Computed values

Crystal, Space group, System, experiment, Method, Remark, Result
Mg2Zn4Se3Te3, P3m1, -, -, OFR2, -, CBM effective mass 0.14 m_0
Ca2Mg2AsSe2Cl, Imm2, -, -, PET-MAD-S 1.6 (machine-learned potential), -, E_f -1.71 eV per atom
PdPtAg2, F222, -, -, r2SCAN+D3(BJ), -, cell volume per atom 15.7 A^3/atom
TiS2, C2/m, -, "TiS2 (CdI2 type, P-3m1): band gap = 0.3 eV (single crystal)", evGW0@r2SCAN, -, theoretical E_gap 1.00 eV
As2Sb2SeSTe4, P2/m, -, -, SCAN0, -, theoretical E_gap 0.83 eV
Ga5P3Sb2, I-4m2, -, -, DFT-HSE06, -, theoretical E_gap 1.04 eV
TaPd2Ni, P4/mmm, -, -, PBEsol+DMFT, -, largest paramagnetic-state d-shell local moment at long times 0.117 Bohr magnetons; instantaneous d-shell moment (maximum over sites) 1.028 Bohr magnetons; quasiparticle mass enhancement 1.094
zinc-blende MgSe, -, -, -, SOGGA11, -, static k value 7.0
BiTeF, P6_3mc, -, -, optPBE-vdW, -, E_f -1.20 eV per atom
CdMgSSe, P-4m2, -, -, evGW0@r2SCAN, -, theoretical minimum direct band gap 3.221 eV
Co2PtNiAlSi, I2_12_12_1, -, -, optB88-vdW, -, "near-Fermi-level density of states (DOS, window half-width ≈ 0.4 eV) 0.926 states/eV per atom"
TiMoCN, P4mm, -, -, MACE-MPA-0 (machine-learned potential), without LO-TO splitting, ω_max(Γ) 629 cm^-1
TiSi4C5, I-4, -, -, DFT-HSE06, -, E_f -0.21 eV per atom
LaIr5Al2, I4/mmm, on the lattice of LaPt5Al2, -, DFT-HSE06, without LO-TO splitting, ω_max(Γ) 341 cm^-1
TaRh, Cmcm, -, -, r2SCAN+rVV10, -, "near-Fermi-level density of states (DOS, window half-width ≈ 0.2 eV) 0.662 states/eV per atom; average Fermi velocity 3.950 10⁵ m/s"
SrCO3, R3m, -, -, DFT (LDA), -, theoretical minimum direct band gap 4.384 eV
CaYAgIn, F-43m, -, -, vdW-DF-C09, -, E_f -0.46 eV per atom
VW2TiSi8, P4/mmm, -, -, DFT-PBEsol, -, bulk modulus B_0 197 GPa
LiCuH, P4/mmm, -, -, DFT (LDA), -, "near-Fermi-level density of states (DOS, window half-width ≈ 0.2 eV) 0.224 states/eV per atom; average Fermi velocity 8.397 10⁵ m/s"
La3YSc2Se3S3, Cm, on the lattice of La3YLu2Se3S3, -, BEEF-vdW, -, "near-Fermi-level density of states (DOS, window half-width ≈ 0.4 eV) 0.600 states/eV per atom"
Rb2BiSbO4, C2, -, -, vdW-DF-cx, doubtful: it relaxed to a cell whose proportions differ from the given one's by over 8%, theoretical E_gap 1.71 eV
Hf3Ni6Zn2Ga, Immm, -, -, DFT-PBEsol, -, E_f -0.48 eV per atom
Ti3S3Se2Te, P3m1, -, -, optPBE-vdW, -, E_f -1.25 eV per atom
Mg4SnSe2Te3, R3m, -, -, DFT-r2SCAN, -, cell volume per atom 25.2 A^3/atom